Simulation summary

r2SCAN+rVV10 predicts that rock salt dysprosium bismuthide has a ΔH_f of -1.13 eV per atom. Experimentally, it has a formation enthalpy of -45 kcal/mol (NaCl type).
the study of adsorption in HSE06+D4 (starting from r2SCAN's structures) predicts that the (110) surface of thortveitite-type In2Ge2O7 (C2/m) has an E_ads of OH (HSE06+D4) of 1.95 eV.
r2SCAN predicts that ThCo3Si2 (#191) (remark: the magnetic order is undecided) has a magnetic moment per atom of 0.00 Bohr magnetons per atom.
r2SCAN with the RPA's correction predicts that a neutral vacant Pd site (VPd) in L11 PdAg (#166) has a RPA-corrected E_f(V_Pd) of 1.69 eV.
r2SCAN+D4 gives BiScTe3 (#160) an interlayer sliding barrier of 2.45 meV Å⁻² and an interlayer sliding barrier (at the harder gap if there are two) of 2.45 meV Å⁻².
r2SCAN gives the (102) surface of Mn3FeCo4 (P4/mmm) a surface energy per unit area of 2.50 J/m2.
r2SCAN predicts that TlCu2O2 (Imma) has a ΔH_f of -0.67 eV per atom.
r2SCAN gives the (010) surface of Ru3AuAl4 (Pmmm) a surface energy per unit area of 2.20 J/m2.
r2SCAN+U gives Ca2CrTaO6 (#14) a density ρ of 5.92 g/cc and a formation energy ΔE_cp relative to the most competing phases of -28 meV per atom.
r2SCAN gives ScP3O9 (Cc) a shear modulus of 39 GPa and a Young modulus of 93 GPa.
the study of doping limits (r2SCAN, against HSE06's band edges) gives Ag2CdGeTe4 (#82) a CBM energy minus n-type Fermi-level pinning energy of 0.21 eV, a p-type pinning level E_pin − E_VBM of 0.03 eV and a higher of the two doping limits, each measured into the gap from its band edge of 0.21 eV.
r2SCAN+rVV10 gives the (101) surface of RbLiMoO4 (Cc) a surface energy per unit area of 0.46 J/m2.
r2SCAN+rVV10, against HSE06's band edges predicts that a Cu-on-Hg substitution (CuHg) in MgHg2S3 (#44) has a defect acceptor level above the valence band edge of 0.90 eV and a deepest defect level measured from the nearest band edge of 0.64 eV.
the study of adsorption in BEEF-vdW (on RPBE's structures) predicts that the (100) face of BaAu4Bi12 (#204) has a Bayesian error estimate σ for the adsorption energy of hydrogen (BEEF-vdW) of 0.12 eV, a BEEF-vdW ensemble standard deviation of the CO adsorption energy of 0.14 eV and a BEEF-vdW ensemble uncertainty in the adsorption energy difference between H and CO of 0.06 eV.
r2SCAN gives γ-titanium aluminide a net transport spin polarization along the majority-spin direction of 0.00 %, a minimum plasma frequency over all directions of 3.68 eV, a ħω_p (largest principal component) of 4.50 eV, a resistivity–MFP product of 11.1 10⁻¹⁶ Ω m², a ρλ along the best axis of 10.1 10⁻¹⁶ Ω m² and a ρ × λ (worst-case axis) of 13.8 10⁻¹⁶ Ω m².
scattering in proportion to the density of states in r2SCAN with spin-orbit coupling gives CaAl2Si2-type BaCd2As2 (P-3m1) (temperature: 300, doping: 20) a thermopower at 300 K for electron doping of 10²⁰ cm⁻³ in the DOS scattering model of -26 uV/K and a thermoelectric power for 10²⁰ holes/cm³ at 300 K in the DOS scattering model of 44 uV/K.